Nb-Ir-Co compound NbIrCo [P6_3/mmc, #194], +1.2% uniaxial strain along [11-20]; DFT (PBEsol) (remark: without LO-TO splitting); highest-frequency Γ mode without LO–TO splitting: 255 cm⁻¹
AsSeCl [C2/m]; TASK (remark: doubtful); conduction-band effective mass: 0.61 m₀
VTi3C4 (vanadium titanium carbide) [I4/mmm, #139]; DFT-LDA; near-Fermi-level density of states (DOS, window half-width ≈ 0.2 eV): 0.316 states/eV per atom
δ′-NbN [P63/mmc], -0.8% uniaxial strain along [0001]; HSE12; lowest optical-branch frequency at the BZ center (negative for an imaginary mode): 186.9 cm⁻¹
ordered Sr0.5Ca0.5Cl2 [Cmmm, #65]; PET-MAD-S 1.6 (machine-learned potential); V/N: 31.1 Å3/atom
SrFeN (strontium iron nitride) [P4/nmm, #129]; WC; net magnetic moment μ: 1.01 Bohr magnetons per atom
Cd3In2O6 [R3m]; DFT (r2SCAN); m_h* (harmonic average over directions): 0.630 m₀
W2N (tungsten nitride) [P6_3/mmc, #194], +1.6% biaxial strain in the (0001) plane; OFR2; near-Fermi-level density of states (DOS, window half-width ≈ 0.2 eV): 0.687 states/eV per atom; E(ε) − E(0): 13.42 meV/atom; average of the two in-plane principal stresses (tension taken as positive): 11.03 GPa
Sn5Ge2Si3 [Imm2], -2.4% biaxial strain in the (100) plane; GFN1-xTB (tight binding); V/N: 27.1 Å3/atom
Sn4Se5 (tin selenide) [I4/m, #87]; hybrid DFT (HSE06); bulk modulus K: 44 GPa
Zr3S5Te [P3m1], +1.5% uniaxial strain along [11-20]; r²SCAN+D3(BJ) (remark: without LO-TO splitting); highest-frequency Γ mode without LO–TO splitting: 338 cm⁻¹
Tl2S (thallium sulfide) [P-3m1, #164]; DFT (PBEsol) (remark: doubtful: it relaxed to a cell whose proportions differ from the given one's by over 8%; without LO-TO splitting); highest-frequency Γ mode without LO–TO splitting: 164 cm⁻¹
Ti-W compound Ti2W3 [R-3m, #166]; AM05; near-Fermi-level density of states (DOS, window half-width ≈ 0.2 eV): 1.135 states/eV per atom
C15 SrPd2; revTPSS; calculated bandgap: 0.00 eV
Cu3Rh2Pt [P3m1]; SevenNet-l3i5 (machine-learned potential); VRH shear modulus G: 61.25 GPa; E_Hill: 166.6 GPa; single-crystal elastic constant C11: 320.5 GPa; single-crystal elastic constant C12: 169.2 GPa; single-crystal elastic constant C13: 130.6 GPa; single-crystal elastic constant C33: 287.2 GPa
Ti-Ni-Ga compound Ti3Ni2Ga [P4/mmm, #123]; PET-OMat-S (machine-learned potential); formation energy from the elements: -0.39 eV per atom
Ba2MgCdPt4In2 [C222]; DFT (PBEsol); near-Fermi-level density of states (DOS, window half-width ≈ 0.4 eV): 0.476 states/eV per atom; VRH shear modulus G: 22.38 GPa; E_Hill: 61.55 GPa; highest Γ-point phonon frequency of the simulation cell: 250.7 cm⁻¹; alloy formation enthalpy from the I-4m2 parent compounds BaMgPt2In and BaCdPt2In: -1.839 meV/atom; VRH Poisson's ratio: 0.375
BaP (barium phosphide) [C2/m, #12]; DFT (PBEsol); V/N: 29.7 Å3/atom
In6As5N [P31m, #157]; DFT (PBEsol); V/N: 25.5 Å3/atom
BaB2GeO6 [R-3, #148]; DFT (PBEsol) (remark: doubtful); m_h* (harmonic average over directions): 2.364 m₀
KBaSb (potassium barium antimonide) [F-43m, #216]; hybrid DFT (HSE06); VRH Poisson's ratio: 0.283; longitudinal sound velocity v_l (polycrystalline): 3.107 km s⁻¹; shear sound speed (polycrystalline): 1.710 km s⁻¹; Debye temperature from elastic constants: 157.6 K
Na2Cd2SSe2 [C2/m, #12]; hybrid DFT (HSE06); calculated bandgap: 2.16 eV
NiTe (nickel telluride) [R-3m, #166], +2% uniaxial strain along [1-100], other dimensions held; DFT-LDA; calculated bandgap: 0.00 eV
SnCd4Se2Te3 [R3m]; DFT (r2SCAN); V/N: 26.7 Å3/atom
Ba2RuZnO6 (barium ruthenium zinc oxide) [Fm-3m, #225], -1% uniaxial strain along [111]; v2-sregTM (remark: not the ground state); calculated bandgap: 0.00 eV
BaLaSi2 [Cmcm]; DFT (r2SCAN); formation energy from the elements: -0.67 eV per atom
KNaLiVS4 [I-4, #82], on the lattice of KNaLiVSe4; DFT (r2SCAN) (remark: without LO-TO splitting); highest-frequency Γ mode without LO–TO splitting: 452 cm⁻¹
ordered Mg0.5Hg0.5C2N2S2 [I-4, #82]; OFR2 (remark: doubtful: it relaxed to a cell whose proportions differ from the given one's by over 8%); formation energy from the elements: -0.07 eV per atom
TiNi2B2 (titanium nickel boride) [I4/mmm, #139]; DFT (r2SCAN); near-Fermi-level density of states (DOS, window half-width ≈ 0.2 eV): 0.545 states/eV per atom; intraband plasma frequency ω_p (isotropic average): 4.975 eV; ħω_p,ab: 4.020 eV; unscreened plasma frequency along c: 6.476 eV; mean ρ_0 × λ over crystal directions: 8.939 10⁻¹⁶ Ω m²; product of resistivity and electron mean free path in the ab plane: 11.78 10⁻¹⁶ Ω m²
Ir-Zn-Ga compound Ir2ZnGa [P4/mmm, #123]; DFT-LDA (remark: doubtful); average Fermi velocity: 10.23 10⁵ m/s
Mo-W-Al compound Mo2WAl9 [Fmmm, #69]; PET-OMAD-S (machine-learned potential); formation energy from the elements: -0.22 eV per atom
PbSe2 [I4/mcm], +0.75% uniaxial strain along [100]; optB88-vdW; V/N: 28.8 Å3/atom